Calculated properties

[r²SCAN] Ga2AlN2P (P3m1), ε_biax = -1.5% in the (0001) plane: calculated Eg = 0.00 eV
[PET-MAD-S 1.6 (machine-learned potential)] TaWC2 (R-3m), shear strain of +3.38% between the [11-20] and [0001] directions: strain energy per atom = 8.288 meV/atom, shear stress σs = 7.393 GPa
[PET-OMat-S (machine-learned potential)] W2SiGe (Pmmm): G_VRH = 57.77 GPa, polycrystalline Young's modulus (Hill) = 157.9 GPa, Poisson's ratio from the Hill-averaged bulk and shear moduli = 0.367, polycrystalline longitudinal sound velocity = 4.641 km s⁻¹, transverse elastic wave velocity in the polycrystal = 2.129 km s⁻¹, elastic Debye temperature θD = 288.0 K
[GFN1-xTB (tight binding)] ordered MoS1.5Se0.5 (P-6m2), P-6m2-ordered, unlike-pair fraction 20% (remark: doubtful: it relaxed to a cell whose proportions differ from the given one's by over 8%): relative energy vs. P3m1 ordering = 2.298 meV/atom
[PBE+D3(BJ)] As2Te2S (R3m): E_form = -0.04 eV per atom
[GGA-PBEsol] TiNbMo2N4 (Cm), at 3 GPa: D(E) averaged from about 0.2 eV below to about 0.2 eV above EF = 0.442 states/eV per atom
[PET-MAD-S 1.6 (machine-learned potential)] Lu2Bi2AsCl (P3m1) (remark: doubtful: it includes the strain energy of another functional's geometry): E_form = -0.72 eV per atom
[LDA] Zr6BiSb (P-6m2), on the lattice of Ti6BiSb: D(E) averaged from about 0.2 eV below to about 0.2 eV above EF = 0.860 states/eV per atom
[GGA-PBEsol] hcp Mg (P63/mmc): lowest zone-centre optic mode frequency (negative when imaginary) = 131.0 cm-1
[GGA-PBE] ordered MnIrSn0.5Si0.5 (Pmn2_1): cell volume per atom = 15.8 Å^3/atom
[GGA-PBEsol] MgCd2O3 (P-3m1), -2% biaxial strain in the (0001) plane: strain energy per atom = 7.491 meV/atom, average in-plane stress (tensile positive) = -5.051 GPa
[GGA-PBEsol] CoCuAl2 (P4/mmm): D(E) averaged from about 0.2 eV below to about 0.2 eV above EF = 0.429 states/eV per atom, average Fermi velocity = 5.139 10⁵ m/s, spin polarization near EF = 2.03 %, largest on-site spin moment = 0.388 Bohr magnetons
[GGA-PBEsol] Ba2AlTaO6 (P4/mmm): cell volume per atom = 12.7 Å^3/atom
[LAK] Pb2ZrSnO6 (Amm2) (remark: doubtful): directionally averaged hole effective mass (harmonic mean) = 0.693 m₀
[LDA] CoNiSi (F-43m): net magnetic moment μ = 0.19 μ_B/atom
[SevenNet-0 (machine-learned potential)] ordered SnGe0.5Si1.5N4 (Pm): E_form = -0.35 eV per atom
[PET-OMat-S (machine-learned potential)] AuCuSn2 (P3m1) (remark: without LO-TO splitting): highest phonon wavenumber at q = 0 (without LO–TO splitting) = 219 cm-1
[r²SCAN] BSbO4 (I4_1/amd): static dielectric constant = 11.9
[GGA-PBE] PdCoOS (R3m): cell volume per atom = 13.2 Å^3/atom
[GGA-PBEsol] In2GaP3 (I-4m2), ε_biax = -3% in the (001) plane: strain energy per atom = 14.53 meV/atom, average in-plane stress (tensile positive) = -3.367 GPa
[PET-MAD-S 1.6 (machine-learned potential)] NbAl2 (Fm-3m): cell volume per atom = 19.9 Å^3/atom
[GGA-PBE] Cu3HgC (Pm-3m), ε_biax = -1.2% in the (001) plane: cell volume per atom = 12.7 Å^3/atom
[PBE+D3] ordered Ga0.6Al0.4P0.4Sb0.6 (Imm2): electron band mass = 0.06 m₀
[vdW-DF-C09] BaLaBiCl8 (C2): directionally averaged hole effective mass (harmonic mean) = 1.630 m₀
[GGA-PBEsol] ordered SrHf0.5Ti0.5O3 (Amm2), ε_biax = -2.4% in the (001) plane (remark: doubtful): directionally averaged hole effective mass (harmonic mean) = 1.481 m₀, strain energy per atom = 16.36 meV/atom
[GGA-PBE] Ta4C (Pm-3m): bulk elastic modulus = 233 GPa
[GGA-PBEsol] ordered HgS0.5Te0.5 (P-4m2), +0.5% uniaxial deformation along [001]: strain energy per atom = 0.057 meV/atom, stress along the uniaxial loading direction (positive for tension) = 0.119 GPa
[GGA-PBEsol] CuPt-ordered InAs0.5Sb0.5, ε_biax = -0.8% in the (11-20) plane: cell volume per atom = 31.1 Å^3/atom
[r²SCAN] AgInSe2 (R-3m) (remark: doubtful: it includes the strain energy of another functional's geometry): total-energy difference E − E_I-42d = 71.15 meV/atom
[GGA-PBE] Zr2CrB2 (P4/mbm) (remark: not the ground state): D(E) averaged from about 0.2 eV below to about 0.2 eV above EF = 0.733 states/eV per atom, spin polarization near EF = -47.34 %, largest on-site spin moment = 0.975 Bohr magnetons
[GGA-PBEsol] In6P2As3Sb (P3m1): cell volume per atom = 22.7 Å^3/atom
[MACE-MPA-0 (machine-learned potential)] Ru2Co2PtAl5 (P4mm): E_form = -0.71 eV per atom